Simulation summary

r2SCAN shifted to the HSE06 gap with spin–orbit coupling gives ordered BiSeI0.5Cl0.5 (P3m1) a real part of the refractive index at 589 nm with the electric field perpendicular to c of 3.69 and a real part of the refractive index for E ∥ c at 589 nm of 3.37.
r2SCAN+U shifted to the HSE06 gap predicts that Na2Co(SeO4)2·2H2O (P-1) has a n (λ = 589 nm, E at 25° to a) of 1.70, a refractive index at 589 nm at 43° to the c axis of 1.71 and an index of refraction at 589 nm along a principal axis tilted 44° from b of 1.72.
r2SCAN+U shifted to the HSE06 gap predicts that the chromium tungsten fluoride Cr2WF8 (P-1) has a n (λ = 589 nm, E at 22° to a) of 1.60, a refractive index at 589 nm at 21° to the c axis of 1.69 and an index of refraction at 589 nm along a principal axis tilted 32° from b of 1.77.
r2SCAN+U shifted to the HSE06 gap predicts that Co(SO4)F (P-1) has an index of refraction at 589 nm along a principal axis tilted 57° from b of 1.94, a n (λ = 589 nm, E at 55° to a) of 2.04 and an index of refraction at 589 nm along a principal axis tilted 41° from b of 2.17.
r2SCAN+rVV10 shifted to the HSE06 gap gives C16H12FNO2S (P-1) a refractive index at 589 nm nearly normal to the ac plane of 1.64, a n (λ = 589 nm, E at 18° to a) of 1.87 and a refractive index at 589 nm at 28° to the c axis of 2.04.
r2SCAN+rVV10 shifted to the HSE06 gap predicts that C10H22Cl4N2Pt (P21/c) has a n (λ = 589 nm, E at 47° to a) of 1.71, a refractive index n along [010] at λ = 589 nm of 1.78 and a refractive index at 589 nm at 23° to the c axis of 1.79.
r2SCAN+rVV10 shifted to the HSE06 gap gives Sr2SbI (R-3m) a real part of the refractive index at 589 nm with the electric field perpendicular to c of 3.05 and a real part of the refractive index for E ∥ c at 589 nm of 2.79.
r2SCAN+rVV10 shifted to the HSE06 gap gives the potassium sulfide KS3 (P21/c) a n (λ = 589 nm, E at 27° to a) of 2.17, a refractive index n along [010] at λ = 589 nm of 2.26 and a refractive index at 589 nm at 11° to the c axis of 2.51.
r2SCAN+rVV10 shifted to the HSE06 gap predicts that LiInTeSe (Cc) has a n (λ = 589 nm, E at 21° to a) of 2.71, a refractive index n along [010] at λ = 589 nm of 2.73 and a refractive index at 589 nm at 14° to the c axis of 2.78.
r2SCAN+rVV10 shifted to the HSE06 gap predicts that the potassium iridium chloride KIrCl6 (C2/c) has a 589 nm index of refraction with vibration direction approximately normal to (100) of 1.68, a refractive index n along [010] at λ = 589 nm of 1.88 and a refractive index at 589 nm at 5° to the c axis of 2.55.
r2SCAN+rVV10 shifted to the HSE06 gap gives the strontium silver copper chloride SrAg2CuCl6 (P1) a n (λ = 589 nm, E at 29° to a) of 0.53, a refractive index at 589 nm at 16° to the c axis of 1.67 and an index of refraction at 589 nm along a principal axis tilted 54° from b of 1.85.
r2SCAN shifted to the HSE06 gap gives AlSnSbO6 (P-31c) a real part of the refractive index at 589 nm with the electric field perpendicular to c of 1.96 and a real part of the refractive index for E ∥ c at 589 nm of 1.90.
r2SCAN shifted to the HSE06 gap predicts that podlesnoite (BaCa2(CO3)2F2) has a n (E ∥ a, λ = 589 nm) of 1.67, a refractive index n along [010] at λ = 589 nm of 1.53 and a real part of the refractive index for E ∥ c at 589 nm of 1.66. As measured, it has a refractive index of 1.614 (podlesnoite, at 589 nm, greatest principal value) and a refractive index of 1.5 (podlesnoite, at 589 nm, least principal value).
r2SCAN+rVV10 shifted to the HSE06 gap gives K2Nd2PaSe6 (C2/m) a refractive index n for 589 nm light polarised normal to (001) of 2.17, a refractive index n along [010] at λ = 589 nm of 2.59 and a n (E ∥ a, λ = 589 nm) of 2.59.
r2SCAN shifted to the HSE06 gap predicts that the silver vanadium sulfide Ag3VS4 (Pmn21) has a n (E ∥ a, λ = 589 nm) of 3.64, a refractive index n along [010] at λ = 589 nm of 3.33 and a real part of the refractive index for E ∥ c at 589 nm of 4.40.
r2SCAN+rVV10 shifted to the HSE06 gap predicts that the thallium lead iodide Tl3PbI5 (P212121) has a n (E ∥ a, λ = 589 nm) of 2.75, a refractive index n along [010] at λ = 589 nm of 2.79 and a real part of the refractive index for E ∥ c at 589 nm of 2.79.
r2SCAN+rVV10 shifted to the HSE06 gap predicts that CsBiGeTe3 (P21/m) has a refractive index n along [010] at λ = 589 nm of 3.86, a n (λ = 589 nm, E at 32° to a) of 3.41 and a refractive index at 589 nm at 56° to the c axis of 4.21.
r2SCAN shifted to the HSE06 gap predicts that ordered Cd0.5Zn0.5O (Cm) has a refractive index at 589 nm at 44° to the c axis of 2.31, a refractive index n along [010] at λ = 589 nm of 2.33 and a n (λ = 589 nm, E at 43° to a) of 2.39.
r2SCAN+rVV10 shifted to the HSE06 gap predicts that the potassium chloride KCl5 (Cm) has a refractive index n along [010] at λ = 589 nm of 1.53, a refractive index at 589 nm at 9° to the c axis of 1.91 and a 589 nm index of refraction with vibration direction approximately normal to (100) of 2.24.
r2SCAN+rVV10 shifted to the HSE06 gap predicts that the lanthanum tin sulfide La12Sn5S28 (P1) has a n (λ = 589 nm, E at 32° to a) of 2.73, a n (λ = 589 nm, E at 58° to a) of 2.73 and a refractive index at 589 nm at 59° to the c axis of 2.76.
r2SCAN+rVV10 shifted to the HSE06 gap predicts that TlTcHBr6 (P1) has an index of refraction at 589 nm along a principal axis tilted 28° from b of 2.30, a refractive index approximately perpendicular to (001) at a wavelength of 589 nm of 2.49 and a n (λ = 589 nm, E at 53° to a) of 2.57.
r2SCAN+rVV10 shifted to the HSE06 gap predicts that BaMgSnAs2 (Cmc21) has a n (E ∥ a, λ = 589 nm) of 3.96, a refractive index n along [010] at λ = 589 nm of 3.60 and a real part of the refractive index for E ∥ c at 589 nm of 3.57.
r2SCAN shifted to the HSE06 gap gives the potassium lithium sulfide KLiS (P4/nmm) a real part of the refractive index at 589 nm with the electric field perpendicular to c of 1.94 and a real part of the refractive index for E ∥ c at 589 nm of 1.96.
r2SCAN+rVV10 shifted to the HSE06 gap predicts that Cu2HgSiTe3S (Cm) has a n (λ = 589 nm, E at 23° to a) of 3.56, a refractive index n along [010] at λ = 589 nm of 3.86 and a refractive index at 589 nm at 13° to the c axis of 3.82.